First-principles data

Task: estimate the r2SCAN with a full core hole result for the O atom (of those within 4 Å) whose 1s level changes most at an O vacancy (charge +2) in amorphous oxide of In and Zn in the atomic ratio 2:1 (remark: such values missed their lab check; a learned potential made the glass; some sites aren't minima in HSE06; some sites include a lasting rearrangement of the glass).
Answer: 1σ width of the distribution of O K-edge spectral centroids over 35 absorbing sites 0.19 eV, spectral centroid E_c of the O K-edge absorption over 528–548 eV at 1 eV broadening, calibrated using the measured ZnO peak and averaged over the 4 sites with 2 In + 1 Zn coordination 538.24 eV, spectral centroid E_c of the O K-edge absorption over 528–548 eV at 1 eV broadening, calibrated using the measured ZnO peak and averaged over the 3 sites with 2 In + 2 Zn coordination 538.35 eV, O K-edge XAS centroid (528–548 eV, 1 eV broadening, calibrated to the measured ZnO peak, averaged over the 4 O sites bonded to 3 In) 538.32 eV, spectral centroid E_c of the O K-edge absorption over 528–548 eV at 1 eV broadening, calibrated using the measured ZnO peak and averaged over the 9 sites with 3 In + 1 Zn coordination 538.17 eV and O K-edge XAS centroid (528–548 eV, 1 eV broadening, calibrated to the measured ZnO peak, averaged over the 12 O sites bonded to 4 In) 538.11 eV